Computed values

compound, space group, functional, K0 [GPa]
Lu2FeZnO6, R-3, GGA-PBEsol, 144